Simulation summary

TiC (titanium carbide) (space group #225), Ar interstitial defect, another low-energy configuration, substitutional Ar on the C sublattice with the ejected C left off-lattice, Ar with 6 Ti and 12 C neighbors and 0.04 Å from the closest C site of the perfect crystal; r2SCAN meta-GGA; d_min(Ar-Ti): 2.42 angstrom; d_min(Ar-C): 3.00 angstrom